Calculated properties

| compound | symmetry | system | functional | remark | result |
|---|---|---|---|---|---|
| CoSe | P6₃/mmc | 8 GPa | vdW-DF-C09 | - | wavenumber of the lowest-lying optical phonon at the Brillouin zone centre (negative if imaginary) 124.2 1/cm |
| Zr₃SiO₄ | Imm2 | - | PET-OMat-S (machine-learned potential) | without LO-TO splitting | top zone-centre optical mode 488 1/cm |